Simulation summary

We ran DFT (LDA) on a 2D sheet of BiSbSe₃ (space group R3m) (1 layer) and found that its electron affinity (EA) is 5.23 eV.
When MgCd₃ZnTe₅ (space group R3m) is calculated with SevenNet-0 (machine-learned potential), the Hill shear modulus is 11.10 GPa, the VRH-averaged elastic modulus E is 30.20 GPa, the elastic modulus C11 is 52.82 GPa, the elastic modulus C12 is 28.35 GPa, the elastic modulus C13 is 26.00 GPa and the elastic modulus C33 is 57.16 GPa.
When the (100) surface of ThBi2 (space group P4/nmm) (4.5 Å film) is calculated with DFT-PBEsol, the density of states within about 0.2 eV of the Fermi energy is 0.496 states/eV per atom.
When a sheet of HfSn2Te4SSe is calculated with DFT-PBE, the mean NN distance is 2.751 Å, the thickness excluding van der Waals radii is 3.630 Å, the unit-cell edge length a is 3.850 Å, the unit cell dimension b is 21.51 Å, the mean S–neighbor distance (3 nearest neighbors) is 2.639 Å and the mean Te–neighbor distance (3 nearest neighbors) is 2.963 Å.